Task: estimate the PBE result for an isolated sheet of TiSeTe (on the lattice of HfSeTe).
Answer: density of states within about 0.2 eV of the Fermi level 0.247 states/eV per atom

Task: estimate the r2SCAN result for Nb2CuAl (space group Pmmm) (+2% biaxial strain in the (001) plane).
Answer: density of states within about 0.2 eV of the Fermi level 0.644 states/eV per atom, mean Fermi velocity 3.853 10⁵ m/s and mean in-plane stress, positive in tension 4.888 GPa

Task: estimate the PBEsol result for In (space group I4/mmm).
Answer: density of states within about 0.2 eV of the Fermi level 0.464 states/eV per atom, mean Fermi velocity 14.71 10⁵ m/s, shear modulus (Hill average) 4.44 GPa, Young's modulus (Hill average) 12.87 GPa, elastic constant C11 47.00 GPa and elastic constant C12 38.85 GPa
When it is measured, the shear modulus is 3.68 GPa (A6), the Young's modulus is 10.8 GPa (face-centred tetragonal), the C11 is 45.35 GPa (tetragonal, single crystal, 300 K, adiabatic) and the C12 is 39.5 GPa (single crystal, 293 K).

Task: estimate the LDA (VWN) result for CoAl6 (space group I4/mmm).
Answer: density of states within about 0.2 eV of the Fermi level 0.433 states/eV per atom